At the PBEsol level, the (110) surface of Ti5Mo in P-1 (10.5 Å film) shows a work function of 3.9 eV. According to LDA, a (11-20)-oriented surface of rhombohedral Ba-Mg-Au-Ag compound BaMgAuAg in #160 (d$_{slab}$ = 9.5 Å) has a work function of 2.8 eV. At the HSE06 level, a (110)-oriented surface of tetragonal Y-Sc-Al compound YSc$_{2}$Al in #99 (d$_{slab}$ = 11.7 Å) shows a work function of 3.1 eV. At the HISS level, a (001) film of Y6Ru5Ag (about 7 Å thick ({110} on the underlying cubic axes), with Os for the outermost Ru) shows a work function of 3.9 eV. At the WC level, the (010) surface of Pd3AgTe in P21/m (7.1 Å film) shows a work function of 4.8 eV. According to HSE06, a (101)-oriented surface of tetragonal Mg-Au-Cu compound MgAu$_{5}$Cu$_{4}$ in #123 (d$_{slab}$ = 12.4 Å) has a work function of 4.3 eV. According to r²SCAN+SOC, the (110) surface of PtGaAl4 in I41/amd (6.3 Å film) has a work function of 4.7 eV. According to r2SCAN, a (100)-oriented surface of tetragonal gallium(III) antimonide (GaSb) in #119 (d$_{slab}$ = 5.5 Å) has a work function of 4.5 eV. Measurements on GaSb (F-43m) find a work function of 4 eV (single crystal, (100) face, p-type). According to EV93, a (110)-oriented surface of orthorhombic Sr-Sn compound SrSn$_{4}$ in #63 (d$_{slab}$ = 18.3 Å) has a work function of 2.9 eV. At the optB88-vdW level, a (110)-oriented surface of tetragonal Ca-La-Y-Ag compound CaLaYAg in #99 (d$_{slab}$ = 10.2 Å) shows a work function of 3.1 eV. At the HSE06 level, a (11-20)-oriented surface of trigonal W-Ru-Ir-Cu compound W$_{2}$RuIr$_{4}$Cu in #156 (d$_{slab}$ = 4.1 Å) shows a work function of 4.6 eV. According to r2SCAN, a (101)-oriented surface of tetragonal hafnium cobalt phosphide (Hf$_{4}$CoP) in #124 (d$_{slab}$ = 8.1 Å) has a work function of 3.6 eV. At the HSE06 level, a (11-20)-oriented surface of hexagonal Ti-Cu-Al compound TiCuAl in #187 (d$_{slab}$ = 4.2 Å) shows a work function of 4.3 eV. At the r2SCAN level, a (110)-oriented surface of tetragonal Sr-Mg-Ag compound Sr$_{4}$Mg$_{3}$Ag in #123 (d$_{slab}$ = 11.4 Å) shows a work function of 2.8 eV. At the HSE12s level, a film with its surfaces parallel to the (100) planes of magnesium lanthanum phosphide (MgLa$_{2}$P$_{2}$) (about 12 Å thick, orientation given in the ordered crystal's axes, with scandium in place of the outermost lanthanum) shows a work function of 3.3 eV. At the TASK level, a film with its surfaces parallel to the (11-20) planes of Ca-Pt-Al compound CaPtAl$_{2}$ (with a thickness of about 9 Å, orientation given in the ordered crystal's own axes) shows a work function of 3.6 eV.